* triclinic TeS (P1, no. 1): r2SCAN+rVV10 number of electrons in occupied 5s states per Te atom 1.9, VBM-referenced center of mass of the occupied Te 5s partial DOS -11.01 eV, number of electrons in occupied 5p states per Te atom 3.8, VBM-referenced center of mass of the occupied Te 5p partial DOS -2.96 eV, number of electrons in occupied 3p states per S atom 4.3, VBM-referenced center of mass of the occupied S 3p partial DOS -3.64 eV
* monoclinic Sn2TlNaSe4 (P2/m, no. 10): r2SCAN+rVV10 atomic volume 26.0 Å³/atom
* cubic PdFe4Zr (F-43m, no. 216): DFT-r2SCAN unscreened free-electron (Drude) plasma energy 3.06 eV, lowest plasmon energy 14.69 eV, plasmonic figure of merit −ε′/ε″ at 633 nm 0.19, total solar absorptance of an opaque surface 38 %, daylight transmission at 10 nm thickness 19 %, absorptive part ε2 of the interband dielectric function averaged from 800 to 2500 nm 50
* rhombohedral AcRbSe2 (R-3m, no. 166): r2SCAN+rVV10 atomic volume 35.9 Å³/atom
* BaCuCo2F8 (P-1): DFT-HSE06 calculated band gap 3.47 eV
* Ca3AgAu2In3 (P-62m): DFT-r2SCAN atomic volume 23.9 Å³/atom
* MgGaRhO4 (Imma): r2SCAN shifted to the HSE06 gap calculated energy difference ΔE (absorption onset minus band gap) 0.87 eV, direct absorption edge (α = 10 μm⁻¹) 3.73 eV, direct absorption coefficient at 589 nm 0.00 per μm, ideal solar cell efficiency for a 0.5 μm thick absorber with direct absorption only 1.4 %
* monoclinic Pd2K3RbAs2 (Pm, no. 6): DFT-HSE06 calculated band gap 0.00 eV
* Y2PdZn (Fm-3m): DFT-r2SCAN (remark: metallic, and in good metals electrons carry most of the heat) bulk modulus divided by modulus of rigidity 2.49, speed of longitudinal sound waves 4.33 km/s, shear wave velocity 2.21 km/s, mean sound speed 2.48 km/s, Debye temperature θD 263 K, κ_min 0.62 W/mK
* LaScZn17 (R3m): DFT-r2SCAN absorptive part ε2 of the interband dielectric function averaged from 800 to 2500 nm 50
* NbPd12Ga3 (P4/mmm): DFT-r2SCAN number of electrons in occupied 4p states per Ga atom 1.9, centre of gravity of the occupied Ga 4p states with respect to the Fermi energy -3.79 eV
* monoclinic WCrO4 (Pc, no. 7): r2SCAN+U EFG Vzz (Cr) -1.49 ×10²¹ V/m², (Vxx − Vyy)/Vzz at the Cr site 0.20, magnitude of e²qQ/h at the Cr site 5.40 MHz, highest-frequency Cr NQR line 2.72 MHz, EFG Vzz (W) 22.6 ×10²¹ V/m², (Vxx − Vyy)/Vzz at the W site 0.24